{"formula": "clean NiSi(010) (Pnma setting, b the shortest axis)", "case": "F atom (in C2F3O; bonded to C; one of 3 alike) of reacted CF3COOH (split into OH (on Si) and C2F3O (on Ni and Si)), 0.89 nm⁻² coverage", "xc": "r²SCAN+rVV10", "remark": "the thin slab distorts; the surface is metastable, as it has a lower form; other products may be lower", "internuclear distance of the fluorine-carbon bond [Å]": 1.36, "height h above the top non-H atom of the adsorbate-free slab [Å]": 3.2}
{"formula": "rock-salt NZr", "case": "aluminum-on-zirconium substitution (Al_Zr)", "xc": "RPBE", "remark": "not checked against measurements", "Ω_rel [Å³]": -5.5, "strain derivative of the formation energy under tensile biaxial strain in the (001) plane [meV/%]": 128, "slope of defect formation energy vs. axial tensile strain, uniaxial stress in the [100] direction [meV/%]": 53}
{"formula": "a-InGaZnO4 functionalized with OH at 6.9 groups/nm²", "case": "surface In atom (bonded to 5 O, and to O of the adsorbate; 1.2 Å below the adsorbate-free surface's top heavy atom) beside the adsorbed product of the step O-ZrCl3* + H2O → O-ZrCl2(OH)* + HCl (earlier: ZrCl4 binds at O-H and loses Cl as HCl), 0.86 nm⁻² coverage", "xc": "r²SCAN on r²SCAN+rVV10 geometries", "remark": "one small patch, and a learned potential made the glass; the surface is metastable, as it has a lower form; the product may have lower forms", "initial-state Bader charge of In (no core hole) [e]": 1.98, "Bader charge on core-ionised In, counting the hole's positive charge [e]": 2.44}
{"formula": "gaseous InF3(OMe2)", "case": "name: (dimethyl ether)trifluoroindium", "xc": "PBE0-D3(BJ)//ωB97X-D3(BJ)", "remark": "not checked against measurements", "vertical ionization energy [eV]": 11.71, "adiabatic ionization energy (AIE) with the cation as a loose complex of fragments [eV]": 10.14, "vertical electron affinity [eV]": 0.33, "adiabatic electron affinity for forming the anion as weakly bound fragments [eV]": 1.66, "negative-ion vertical detachment energy (ion made up of loosely held fragments) [eV]": 3.84}
{"formula": "HF2⁻-mediated Si–O bond scission in aqueous Si(OH)3-OSn(OH)3 (a molecular model of tin silicate)", "case": "3 added explicit waters, c(etchant) = 1 mol/L, associative path instead of the lowest path located", "xc": "ωB97M-V/C-PCM//B3LYP-D4", "remark": "this method missed its lab check; the metal has fewer neighbors than in many solids, so may react far more easily than its film; the metal may hold too few waters; forms with a further bridge, which can be much lower, were left out", "ΔG‡(25 °C, largest rise from reactants or any earlier minimum) [kJ mol⁻¹]": 52.5}
{"formula": "surface step SiBr* + H* → HBr* + Si* over Si-terminated TaSi2(10-12)", "xc": "harmonic transition-state theory on rev-vdW-DF2", "remark": "this method missed its lab check on barriers; the surface itself rearranges; an earlier saddle may be higher", "log10 of the forward reaction rate per site in s⁻¹ at unit coverages and 200 °C": -4.9, "log10 of the forward reaction rate per site in s⁻¹ at unit coverages and 300 °C": -1.8, "log10 of the forward reaction rate per site in s⁻¹ at unit coverages and 400 °C": 0.4, "base-10 logarithm of the per-site reverse rate constant in s⁻¹ at 300 °C and unit coverages": 9.4}
{"formula": "Si(100)(2×1) saturated with one NH2/H pair per dimer (all NH2 on one side of the row)", "case": "inhibitor layer of butanethiol (bound by BuSH + NH2* → C4H9S* + NH3), simulation cell cross-section 1.18 nm²", "xc": "ωB97M-V//r²SCAN+rVV10", "remark": "r2SCAN+rVV10 missed its lab check on layers' densities and losses; this layer may not form", "reaction energy per additional molecule on increasing the coverage from 0 to 0.8 nm⁻² [eV]": -0.68, "reaction energy per additional molecule on increasing the coverage from 0.8 to 1.7 nm⁻² [eV]": -0.74, "reaction energy per additional molecule on increasing the coverage from 1.7 to 2.5 nm⁻² [eV]": -0.55, "reaction energy per additional molecule on increasing the coverage from 2.5 to 3.4 nm⁻² [eV]": -0.60}
{"formula": "amorphous In-Zn oxide (In:Zn = 1:2)", "case": "84 O atoms, defect-free, quenched sample 2", "xc": "DFT-r2SCAN", "remark": "not checked against measurements; a learned potential made the glass", "SD over atoms of the O 1s chemical shift (initial state) [eV]": 0.32, "initial-state min(EB) − ⟨EB⟩ for O 1s [eV]": -1.01, "ΔBE_max(O 1s) (initial-state approximation, referenced to the site average) [eV]": 0.76}
{"formula": "indium arsenide (InAs)", "case": "iron-on-indium substitution (Fe_In), neutral defect with 5 unpaired electrons, concentration 1 × 10²⁰ cm⁻³", "xc": "HSE06 (partly with r²SCAN force constants) + T-matrix and Boltzmann transport", "remark": "the same calculation in r2SCAN missed its lab check; leaves out scattering by the defect's spin or reorientation", "phonon thermal conductivity at room temperature with the defect's mass mismatch but unchanged force constants [W/mK]": 23.8, "lattice thermal conductivity κL at room temperature including only the force-constant perturbation of the defect [W/mK]": 22.6}
{"formula": "magnesium oxide (MgO)", "case": "carbon-on-oxygen substitution (C_O), charge state +4, off-site C (interstitial–vacancy-like), free-carrier scattering neglected, defect concentration 1×10²⁰ cm⁻³", "xc": "HSE06 (partly with r²SCAN force constants) + T-matrix and Boltzmann transport", "remark": "the same calculation in r2SCAN missed its lab check on dopants that give free carriers; the defect's scattering is probably a little low", "κph at room temperature for a 20 nm phonon-boundary scattering length [W/mK]": 13.3, "κph at room temperature for a 100 nm phonon-boundary scattering length [W/mK]": 19.1, "κph at room temperature for a 1000 nm phonon-boundary scattering length [W/mK]": 25.4}
{"formula": "bare Cu2O(111)", "case": "ordered monolayer of the amine C18H39N (R-NH2 → RNH2*, R = octadecyl), 3.23 molecules per nm², 1 per cell", "xc": "r²SCAN+rVV10 on rev-vdW-DF2 geometries", "remark": "this kind of calculation missed its lab check; such changes were mostly too negative; a non-stoichiometric surface may be more stable; includes a rearrangement of the surface", "coating-induced work function change Δφ from the vacuum level shift under flat-band conditions [eV]": -2.50}
{"formula": "bare Ru(0001)", "case": "H2 adsorbed, 1.01 nm² cell", "xc": "r²SCAN+rVV10", "remark": "the adsorbed molecule has a nearly broken bond", "non-dissociative adsorption energy (negative if bound) [eV]": -0.68}
{"formula": "rutile O2Sn", "case": "boron-on-tin substitution (B_Sn), charge state -1, off-site B (interstitial–vacancy-like), free-carrier scattering neglected, defect concentration 1×10²⁰ cm⁻³", "xc": "PBEsol (partly with r²SCAN force constants) + T-matrix and Boltzmann transport", "remark": "the same calculation in r2SCAN missed its lab check on dopants that give free carriers", "average phonon-defect scattering rate at 1.5 THz due to the mass difference only [ns⁻¹]": 0.67, "average phonon-defect scattering rate at 2 THz due to the mass difference only [ns⁻¹]": 2.2, "average phonon-defect scattering rate at 3 THz due to the mass difference only [ns⁻¹]": 12, "average phonon-defect scattering rate at 4 THz due to the mass difference only [ns⁻¹]": 37, "average phonon-defect scattering rate at 6 THz due to the mass difference only [ns⁻¹]": 53, "average phonon-defect scattering rate at 8 THz due to the mass difference only [ns⁻¹]": 59}
{"formula": "an isolated pair of neutral O and K atoms", "case": "lowest electronic state found, relative to the separate atoms", "xc": "scalar-relativistic Hartree-Fock", "remark": "not checked against measurements", "interatomic potential at 0.35 Å [eV]": 1002.9, "interatomic potential at 0.4 Å [eV]": 731.4, "interatomic potential at 0.45 Å [eV]": 551.8, "interatomic potential at 0.5 Å [eV]": 421.9, "interatomic potential at 0.6 Å [eV]": 240.5, "interatomic potential at 0.7 Å [eV]": 135.0}
{"formula": "the aqueous oxidation of the Si-H bond of Si(OSiH3)3-H (a cluster model of silicon's native oxide) by ClO⁻", "case": "3 further explicit waters, etchant at 1 mol/L, multistep oxidation", "xc": "r²SCAN-D4/SMD//B3LYP-D4", "remark": "this method missed its lab check", "ΔG‡(25 °C, largest rise from reactants or any earlier minimum) [kJ mol⁻¹]": 40.2, "log10 of the pseudo-first-order Eyring rate constant per bond in s⁻¹ at 25 °C and 1 mol/L etchant": 5.7}
{"formula": "water attack facilitated by H3PO4(aq) on the SiN_x model cluster Si(NH2)3-NHSiF3 with rupture of the Si–N bond", "case": "extra explicit waters: 3, etchant: 1 M, mechanism: associative", "xc": "PBE0-D3(BJ)/SMD//B3LYP-D4", "remark": "this method missed its lab check; the change with temperature is unreliable; probably overstates the barrier, as another protonated group would leave first; ωB97M-V's Si-N barriers are far below those from measured etch rates", "log10 of the pseudo-first-order Eyring rate constant per bond in s⁻¹ at 80 °C and 1 mol/L etchant": -4.3, "log10 of the pseudo-first-order Eyring rate constant per bond in s⁻¹ at 160 °C and 1 mol/L etchant": -1.0}